DFT results

formula & space group & method & result \\
\hline
cubic Ca2HgSi & Fm-3m, no. 225 & DFT-LDA & shear modulus (VRH average) 33.95 GPa; VRH-averaged elastic modulus E 84.04 GPa; elastic constant C11 90.06 GPa; elastic constant C12 35.10 GPa; elastic constant C44 39.10 GPa; Hill-averaged Poisson ratio 0.238 \\
rhombohedral KSbF6 & R-3, no. 148 & SevenNet-0 (machine-learned potential) & shear modulus (VRH average) 3.52 GPa; VRH-averaged elastic modulus E 9.67 GPa; elastic constant C11 20.21 GPa; elastic constant C12 11.84 GPa; elastic constant C13 7.33 GPa; elastic constant C33 22.12 GPa \\
Ti4Pt3Cu & Pmmm & EAM (force field) & shear modulus (VRH average) 40.20 GPa; VRH-averaged elastic modulus E 110.9 GPa; Hill-averaged Poisson ratio 0.379; polycrystalline longitudinal sound velocity 4.298 km/s; transverse elastic wave velocity in the polycrystal 1.899 km/s; Debye temperature from elastic constants 255.2 K \\
CuZnHgBTe4 & I-4 & MACE-MPA-0 (machine-learned potential) & shear modulus (VRH average) 19.45 GPa; VRH-averaged elastic modulus E 51.16 GPa; elastic constant C11 63.59 GPa; elastic constant C12 38.10 GPa; elastic constant C13 37.76 GPa; elastic constant C33 61.14 GPa \\
Y3Pt2CuAl3 & P-62m & MACE-MPA-0 (machine-learned potential) & shear modulus (VRH average) 41.66 GPa; VRH-averaged elastic modulus E 108.8 GPa; elastic constant C11 135.9 GPa; elastic constant C12 58.57 GPa; elastic constant C13 81.53 GPa; elastic constant C33 127.8 GPa \\
orthorhombic In5NP3As & Imm2, no. 44 & GFN1-xTB (tight binding) & shear modulus (VRH average) 20.55 GPa; VRH-averaged elastic modulus E 55.73 GPa; Hill-averaged Poisson ratio 0.356; hardness (Vickers, empirical estimate) 3.103 GPa; polycrystalline longitudinal sound velocity 4.254 km/s; transverse elastic wave velocity in the polycrystal 2.012 km/s \\
YCuBC & P4/nmm & PET-OMat-S (machine-learned potential) & shear modulus (VRH average) 80.00 GPa; VRH-averaged elastic modulus E 201.2 GPa; elastic constant C11 239.5 GPa; elastic constant C12 90.07 GPa; elastic constant C13 86.35 GPa; elastic constant C33 241.7 GPa \\
Sc2RuNi & P4/mmm & hybrid DFT (HSE06) & shear modulus (VRH average) 65.37 GPa; VRH-averaged elastic modulus E 167.9 GPa; elastic constant C11 248.7 GPa; elastic constant C12 87.57 GPa; elastic constant C13 65.02 GPa; elastic constant C33 238.2 GPa \\
rhombohedral Cs2B2ZrO6 & R-3m, no. 166 & MACE-MPA-0 (machine-learned potential) & shear modulus (VRH average) 23.15 GPa; VRH-averaged elastic modulus E 57.03 GPa; elastic constant C11 155.3 GPa; elastic constant C12 39.87 GPa; elastic constant C13 13.95 GPa; elastic constant C33 19.48 GPa \\
rhombohedral Pb3Sn2Se4Te & R3m, no. 160 & DFT (PBEsol) & shear modulus (VRH average) 30.19 GPa; VRH-averaged elastic modulus E 75.88 GPa; elastic constant C11 90.57 GPa; elastic constant C12 25.18 GPa; elastic constant C13 40.41 GPa; elastic constant C33 74.62 GPa \\
cubic GaTaO4 & F-43m, no. 216 & PET-OMAD-S (machine-learned potential) & shear modulus (VRH average) 17.03 GPa; VRH-averaged elastic modulus E 48.18 GPa; elastic constant C11 107.5 GPa; elastic constant C12 86.87 GPa; elastic constant C44 23.82 GPa; Hill-averaged Poisson ratio 0.414 \\
triclinic Sr2In2Si2PN5 & P1, no. 1 & DFT (PBEsol) & shear modulus (VRH average) 49.57 GPa; VRH-averaged elastic modulus E 129.5 GPa; Hill-averaged Poisson ratio 0.306; polycrystalline longitudinal sound velocity 5.996 km/s; transverse elastic wave velocity in the polycrystal 3.168 km/s \\